Calculated properties

Q: What does DFT-r2SCAN give for Sn substituting for In (next to 4 Ga and 8 In) in In6GaBi (P4/mmm) (1 in 24)?
A: The density of states within about 0.4 eV of the Fermi level is 0.448 states/eV per atom.

Task: estimate the rMS-RPBEl result for Sc<sub>5</sub>Sb<sub>2</sub>As<sub>2</sub>S (No. 44).
Answer: density of states within about 0.4 eV of the Fermi level 0.250 states/eV per atom

Q: What does SOGGA give for WRh<sub>3</sub> (No. 194)?
A: The density of states within about 0.4 eV of the Fermi level is 0.703 states/eV per atom.

Task: estimate the DFT-HSE06 result for Sn substituting for Ta (site 2 of 3) in Ta6Mo (I4/mmm) (1 in 30).
Answer: density of states within about 0.4 eV of the Fermi level 0.811 states/eV per atom